adatom of Cl on the S face of free-standing Janus 2H-MoSSe monolayer
functional: rev-vdW-DF2
ground-state charge for electron chemical potential at midgap: 0.00 e

amorphous HfO$_{2}$ on an amorphous In$_{2}$O$_{3}$ substrate, O atom (bonded to 1 H at 1.05 Å, 2 Hf at 2.15 Å and 1 In at 2.26 Å; bonded to the added H; 1.7 Å into the amorphous HfO2 from the interface) at Al on In's site with added H (charge +1; 1.0 Å into the amorphous HfO2 from the interface) in a stack
functional: r2SCAN ΔSCF on HSE06 geometries
remark: atoms' shifts narrowly missed their lab check; one small model of the interface
O 1s binding energy shift with respect to the same atom without the defect: 1.67 eV